Computed values

[DFT-r2SCAN] BaCs3F5 [P-6m2, hexagonal]: crystal density = 4.84 g cm⁻³, energy above the convex hull of competing phases = 59 meV atom⁻¹, E_coh = 4.18 eV/atom
[DFT-r2SCAN] Ag2Ba3 [P-6m2, hexagonal]: crystal density = 4.33 g cm⁻³, E_coh = 2.55 eV/atom
[DFT-r2SCAN] BaPdSb [P213]: atomic volume = 30.3 A^3/atom
[DD-r2SCANH with spin-orbit coupling] Sn8Ga5KO16 [I-4, tetragonal]: DD-r2SCANH minimum direct gap minus fundamental gap = 0.08 eV
[DFT-r2SCAN] LaPdSb2 [P4/nmm]: ħω_p (r²SCAN) = 3.71 eV, r2SCAN resistivity of a square wire of width 8 nm at 300 K = 94.5 uOhm cm, Ziman resistivity ρ_e-ph at T = 77 K (r²SCAN) = 24.22 uOhm cm, phonon-limited temperature coefficient of resistivity α (r2SCAN, 300 K) = 0.34 % per K, Drude relaxation time at 300 K (r2SCAN) = 3.4 fs, ρ_max/ρ_min over crystal directions = 5.77
[DFT-r2SCAN] PaCsO3 [Pm-3m, cubic]: crystal density = 7.87 g cm⁻³, E_coh = 6.41 eV/atom
[DFT-r2SCAN] Pt2MgLi [Fm-3m, cubic]: electrical resistivity due to phonon scattering at 300 K in the direction of highest conductivity, calculated with r²SCAN = 3.38 uOhm cm, resistivity ratio of the least conductive to the most conductive direction at the r2SCAN level = 1, Ziman resistivity ρ_e-ph at T = 77 K (r²SCAN) = 0.68 uOhm cm, phonon-limited temperature coefficient of resistivity α (r2SCAN, 300 K) = 0.36 % per K, Drude relaxation time at 300 K (r2SCAN) = 26.8 fs, ħω_p (r²SCAN) = 7.36 eV
[DFT (LDA)] SnSr2B6S12 [Cc, monoclinic]: formation enthalpy = -0.76 eV/atom
[r2SCAN+rVV10] zincblende SnSb: formation enthalpy = 0.27 eV/atom
[DFT-r2SCAN] PbAuSb [P63mc, hexagonal]: ħω_p (r²SCAN) = 3.46 eV, r2SCAN resistivity of a square wire of width 8 nm at 300 K = 95.5 uOhm cm, Ziman resistivity ρ_e-ph at T = 77 K (r²SCAN) = 14.82 uOhm cm, phonon-limited temperature coefficient of resistivity α (r2SCAN, 300 K) = 0.34 % per K, Drude relaxation time at 300 K (r2SCAN) = 6.5 fs, resistivity ratio of the least conductive to the most conductive direction at the r2SCAN level = 1.29
[r2SCAN+rVV10] LiSbS2 [Cc, monoclinic]: crystal density = 3.79 g cm⁻³, energy above the convex hull of competing phases = 29 meV atom⁻¹, E_coh = 3.41 eV/atom
[DFT-r2SCAN] KPHF5 [P4/nmm, tetragonal]: formation enthalpy = -2.56 eV/atom
[DFT-r2SCAN] RbCdCO3F [P-6, hexagonal]: crystal density = 4.29 g cm⁻³, E_coh = 4.62 eV/atom
[DFT-r2SCAN] RuB8O6 [P-3, trigonal]: crystal density = 2.77 g cm⁻³, energy above the convex hull of competing phases = 556 meV atom⁻¹, E_coh = 6.09 eV/atom, DOS at E_F = 0.05 per eV per atom
[DFT-r2SCAN] Ca2Pt3Si5 [Ibam]: magnetic moment per atom = 0.00 μ_B/atom
[r2SCAN+rVV10, for the best-conducting or the mean polarisation] Sn2SrNaP2 [P4mm, tetragonal] (remark: above a zero of ε1 at 0.84 eV that is too damped to count): lowest plasmon energy (best-conducting or mean polarization) = 13.38 eV